Calculated properties

According to DFT (r2SCAN), Ge_Ta in a-Ta<sub>50</sub>N<sub>32</sub>O<sub>18</sub> (sample mean, one value per site) (remark: not checked against measurements; a learned potential made the glass; some hops differ from the host atom's; only 2 sites gave a value; sites were chosen for an easy hop of the host's atom) has a solute–vacancy binding energy for an adjacent Ta vacancy (positive = attraction) of -0.22 eV and an activation energy of the vacancy hop relative to that of Ta itself (difference in barriers minus vacancy binding) of -0.02 eV.
According to r²SCAN on HSE06 geometries, the As-Be pair (AsN–BeGa) in alpha-gallium nitride (charge 0, spin 1/2, about Cs symmetry, nucleus: Ga with 3 N at 1.92 to 1.94 Å and 1 As at 2.30 Å, 2.3 Å from the atom with the most spin, mean of 2 alike) (remark: the isotropic part lacks core polarization; in a test radical the isotropic part was over 25% off the all-electron value) has a gallium-69 contact hyperfine constant of -34.8 MHz and a dipolar hyperfine coupling T(⁶⁹Ga) (A∥ = A<sub>iso</sub> + 2T) of 4.99 MHz.
At the DFT (r2SCAN) level, a Ga atom (bonded to 4 O and 1 H; to 4 O without the defect; 1.97 Å from the defect) at interstitial H (charge -1; as H on metal; nearest metals In at 1.8 Å, Ga at 2.0 Å, Zn at 2.0 Å, Ga at 2.8 Å and Ga at 3.1 Å) in amorphous In-Ga-Zn oxide (In:Ga:Zn = 3:2:1) (remark: such values missed their lab check; a learned potential made the glass; usually not the lowest form at this charge) shows a ⁷¹Ga C_Q of 14.6 MHz and a quadrupolar asymmetry parameter η<sub>Q</sub> of 0.32.
According to TASK, an O vacancy next to 2 substitutional N on 2 neighboring O sites, near the interface of amorphous Al<sub>2</sub>O<sub>3</sub> on amorphous InGa<sub>3</sub>Zn<sub>2</sub>O<sub>8</sub> (0.3 Å from interface 1 on the amorphous InGa<sub>3</sub>Zn<sub>2</sub>O<sub>8</sub> side) (remark: one site in one model; involves a charge at which two N have bonded as N2 or its anion; the defect moves or rebonds away from this site; includes a wider rearrangement of the stack; an unsure charge correction; the same calculation in HSE06 missed its lab check) has an ε(+6/+3) − E<sub>VBM</sub>, a-InGa<sub>3</sub>Zn<sub>2</sub>O<sub>8</sub> of 1.21 eV.
At the r²SCAN on r²SCAN+rVV10 geometries level, an O atom (bonded to O and Ga of the surface; accepting an H bond from O) of reacted atomic O (turned into HO2 (with OH from the slab, on Ga)) on hydroxylated β-Ga2O3(010), with 5.8 terminal OH and 5.8 bridging OH per nm² (coverage 0.73 per nm²) (remark: other products may be lower; less sure, as electrons probably drifted into a level that the hole pulls down) shows an O Bader charge (core-hole state, incl. hole charge) of -0.32 e and a Bader electrons gained by the adsorbate upon core-hole creation (overestimates the charge transfer) of 0.69.
At the TASK on r²SCAN geometries level, hexagonal SiC (4H, P6₃mc) with 1.3×10²¹ Zn atoms/cm³ occupying 2.78% of the Si positions (dopants: neutral and periodic, site: hexagonal, neighbors: 4 C, lattice: undoped r2SCAN, site symmetry: 3m, SOC: off) (remark: not checked against measurements; another form is close in energy, and other methods may prefer it; its carriers are neither clearly free nor bound) shows a ΔE on doping of the lowest split CBM level (minority spin) of 0.100 eV, a spectral wt. (lowest CB-edge sublevel, minority spin) of 82 %, a doping-induced conduction-band-edge shift ΔE<sub>c</sub> for the second-lowest split component (minority spin) of 0.404 eV and a CBM spectral weight in the second lowest of its split levels (minority spin) of 14 %.
According to HSE06 on r²SCAN+rVV10 geometries, La in place of Hf paired with a vacancy of O at the 180° domain wall on (100) in polar orthorhombic (Pca21) HfO2 (with the tetragonal pattern reversed and the polar layers in register, charge +1, defect at (0, 0, 0) and (-0.25, -0.25, 0.25) of the non-polar parent's cell, 3-fold O site, one defect per 51 Å² of wall, wall moving with oxygen crossing the cation plane) (remark: not checked against measurements; the wall slides freely from some places; a well on the path isn't counted; uncorrected for its images' field, which can attract the wall) has an overall migration barrier of the domain wall past the defect in the easier direction of 1.283 eV and an overall DW propagation barrier across the defect site (harder direction) of 1.407 eV.
According to B3LYP-D4/C-PCM, the fourth transition state in the aqueous cleavage of the Si-O bond of Si(OSi(OH)3)F2-OSi(OH)3 (a cluster model of SiO2) by acid hydrolysis with H3O⁺ (3 further explicit waters, etchant at 1 mol/L, associative path; at this point: Si-O breaks) has a distance between the central Si and the leaving O of 2.231 Å and an imaginary frequency magnitude of 148 cm^-1.